{"compound": "CaCr3(P2O7)2", "space_group": "P21/c", "method": "Boltzmann equation in r2SCAN+U", "mean phonon Γ/ω at 600 K (r2SCAN+U BTE) [%]": 17.44}